Calculated properties

gaseous ZrF4(OMe2), name: (dimethyl ether)tetrafluorozirconium; G0W0@ωB97X-D3(BJ)//ωB97X-D3(BJ) (remark: not checked against measurements); vertical ionization energy from occupied level 13 (counted from the HOMO, degenerate levels as one) 24.8 eV; vertical ionization energy from occupied level 14 (counted from the HOMO, degenerate levels as one) 34.1 eV; vertical ionization energy from occupied level 15 (counted from the HOMO, degenerate levels as one) 34.8 eV; vertical ionization energy from occupied level 16 (counted from the HOMO, degenerate levels as one) 35.8 eV; vertical ionization energy from occupied level 17 (counted from the HOMO, degenerate levels as one) 39.9 eV
clean (101̄0) facet of wurtzite-phase ZnO, reaction AlMe3 → AlMe2* + Me* (dissociative adsorption), slab model with a 1.34 nm² lateral cell; rev-vdW-DF2//r2SCAN+rVV10 (remark: not checked against measurements); adsorption energy prior to reaction, negative for binding -2.15 eV; reaction energy ΔE, separated reactants → product -0.97 eV; product energy referenced to the separated reactants, at the energetically preferred site found -2.54 eV
greenockite (CdS), Pd at an interstitial site; DD-RSH-CAM (remark: a lower state may be missing; less sure for a partly filled d or f shell; this method missed its lab check); transition level ε(2+/+) measured from the VBM 0.61 eV; transition level ε(2+/+) measured down from the CBM 2.20 eV; transition level ε(+/0) measured from the VBM 1.33 eV; transition level ε(+/0) measured down from the CBM 1.48 eV
a Si dangling bond (backed by two Si and one O) near the interface of HfO2 on Si(001), 0.6 Å into the Si from interface 2, the lower (001) face of Si against HfO2, total charge -1, reaction: Si-H → bare Si + H in a nearby bond; HSE06 (remark: one path at one site in one model; a carrier stays in the bands, so the reacting atoms have another charge; this method missed its lab check); forward activation energy 2.66 eV; backward barrier 0.51 eV; E_FS − E_IS 2.14 eV
hydroxylated HfO₂(001) of the monoclinic phase, with 7.6 bridging OH groups per nm², reaction O-Zr(C5H5)(NMe2)2* + H2O → O-Zr(C5H5)(NMe2)(OH)* + HNMe2 (co-reactant's ligand exchange; following O-H* + ZrCp(NMe2)3 → O-Zr(C5H5)(NMe2)2* + HNMe2; the grafted Zr is bonded to two O and one OH of the surface), simulation box cross-sectional area: 1.06 nm2; r2SCAN+rVV10; vacuum-aligned highest occupied eigenvalue of the initial slab -5.27 eV; lowest unoccupied energy level of the starting slab with respect to vacuum -1.62 eV; outward dipole moment of the cell at the transition state relative to the unreacted surface -0.03 e Å; net Hirshfeld charge on the reacting Hf centre at the saddle point 0.90 e
C diffusion along the Σ11 (332)[1-10] symmetric tilt grain boundary in bcc Mo; RPBE (remark: the same calculation in r2SCAN missed its lab check); relative stability of substitutional C (energy above the lowest-energy C state there) 2.07 eV; energy of C in the interstitial position above its ground-state configuration there 0.00 eV
reaction Ru(dmbd)(CO)3* → Ru(CH3C(CH)C(CH2)CH3)(CO)3* + H* on Ru(10-15) precovered with 11.8 H per nm², 1.69 nm² cell, dmbd: 2,3-dimethylbutadiene; r2SCAN+rVV10//rev-vdW-DF2 (remark: the same calculation in rev-vdW-DF2 missed its lab check on clean surfaces' barriers; the clean surface was searched harder than the layer; it binds differently on the clean surface); ΔE_a,app (covered − clean), with gas-phase reference states 2.39 eV
amorphous In-Zn mixed oxide with a molar In-to-Zn ratio of 2:1, Zn atom (bonded to 4 O; 3.77 Å from the defect) at interstitial H (charge +1; as a hydroxyl; nearest metals In at 2.6 Å, In at 2.7 Å, In at 2.7 Å, Zn at 2.8 Å and In at 2.9 Å); HSE06 on r2SCAN geometries (remark: such values missed their lab check; a learned potential made the glass; includes a lasting rearrangement of the glass); ⁶⁷Zn NQCC (C_Q) 36.0 MHz
As replacing Ga near the interface between an Al₂O₃ overlayer and cation-terminated In₀.₅Ga₀.₅As(001), 0.6 Å beneath interface 1 in In₀.₅Ga₀.₅As, upper cation-terminated (001) In₀.₅Ga₀.₅As–Al₂O₃ interface; TASK (remark: one site in one model; shallow levels aren't counted); charge state with the lowest formation energy at every Fermi level in the In₀.₅Ga₀.₅As gap 0.00 e
a-ZrO₂-coated a-Al₂O₃, O atom (bonded to 3 Zr at 2.06 to 2.11 Å; 3.5 Å from the defect's centre; 4.9 Å into the amorphous ZrO2 from the interface) at interstitial H (charge +1; 5.1 Å into the amorphous ZrO2 from the interface) in a stack; PBEsol ΔSCF on HSE06 geometries (remark: atoms' shifts narrowly missed their lab check; one small model of the interface; includes a wider rearrangement of the stack); ΔE_B(O 1s) relative to the same atom in the defect-free system 0.03 eV; initial-state part of the defect-induced O 1s BE shift (same atom, with vs. without the defect) 0.03 eV; contribution of final-state screening to the oxygen 1s XPS shift compared with the same atom without the defect 0.00 eV
a-InGaZnO₄ at a low density of 5.53 g/cm³, O atom (bonded to 2 In, 1 Ga and 1 Zn; 2.95 Å from the defect) at an O vacancy with one H 2.7 Å away (charge -1; as H on metal; the missing O was bonded to 1 Ga and 2 Zn; the metals nearest to the vacant site are Ga at 1.4 Å, Zn at 1.8 Å, Ga at 2.9 Å, Zn at 3.4 Å and Ga at 3.7 Å); r²SCAN (remark: not checked against measurements; a learned potential made the glass; metals trap two of the electrons, and in HSE06 such forms are almost never as stable as charge +1; without the cell's charged background, about 0.2 eV higher per unit of positive charge; with the core hole its sign may differ); initial-state ΔBE(O 1s) vs. the O mean in the defect-free film 0.13 eV; initial-state oxygen 1s core-electron binding energy minus that of the same atom without the defect -0.09 eV
the aqueous cleavage of the Ti-O bond of Ti(OH)3-OTi(OH)3 (a cluster model of TiO2) by acid hydrolysis with H3O⁺, 4 further explicit waters, etchant at 1 mol/L, hydrolysis; ωB97M-V/SMD//B3LYP-D4 (remark: this method missed its lab check; the metal has fewer neighbors than in many solids, so may react far more easily than its film; the metal may hold too few waters; ωB97M-V's barriers on metals are below measured ones; forms with a further bridge, which can be much lower, were left out); gas-phase electronic contribution to the activation free energy at 25 °C 80.8 kJ/mol; continuum solvation contribution to ΔG‡ at 25 °C -31.6 kJ/mol; ΔZPE‡ at 25 °C 0.3 kJ/mol; thermal enthalpy part of the Gibbs energy barrier at 25 °C -1.8 kJ/mol; −TΔ‡S (25 °C) 3.4 kJ/mol
the reaction CN* → C* + N* on Al/Ru-terminated RuAl(110); harmonic transition-state theory on r2SCAN+rVV10//rev-vdW-DF2 (remark: the same calculation in rev-vdW-DF2 missed its lab check on barriers; the surface itself rearranges; the slab's lower magnetic state isn't used); log10 of the rate constant of the forward reaction in s⁻¹ at 200 °C -2.6; log10 of the rate constant of the forward reaction in s⁻¹ at 300 °C 0.1; log10 of the rate constant of the forward reaction in s⁻¹ at 400 °C 1.9; lg(k_rev/s⁻¹) at 300 °C, site-normalised, unit coverages -6.0
amorphous In-Ga-Zn-O (In:Ga:Zn = 2:3:1), O atom (bonded to 2 In and 1 Ga at 1.84 to 2.19 Å), pristine, quenched model 7; HSE06 on r2SCAN geometries (remark: such values missed their lab check; a learned potential made the glass); ¹⁷O C_Q 5.57 MHz
amorphous In-Ga-Zn-O (In:Ga:Zn = 2:1:2), Zn atom (bonded to 4 O; 3.48 Å from the defect) at an O vacancy with one H 2.9 Å away (charge -1; as H on metal; the missing O was bonded to 2 Ga and 1 Zn; the metals nearest to the vacant site are In at 2.1 Å, In at 2.1 Å, Zn at 2.2 Å, Zn at 3.3 Å and Ga at 3.4 Å); HSE06 on r2SCAN geometries (remark: such values missed their lab check; a learned potential made the glass; it may ionize in a larger cell; metals trap two of the electrons, and in HSE06 such forms are almost never as stable as charge +1; includes a lasting rearrangement of the glass); ⁶⁷Zn NQCC (C_Q) 21.1 MHz
intermediate in the aqueous cleavage of the Si-N bond of Si(SiH3)3-NHSiH3 (a cluster model of silicon-rich nitride) by OH⁻, 3 further explicit waters, etchant at 1 mol/L, associative path; at this point: adduct; B3LYP-D4/C-PCM; r(Si–N_leaving) 1.778 angstrom; d(Si–O) of the new bond 1.821 angstrom; ∠(new ligand–central atom–leaving group) 87 degrees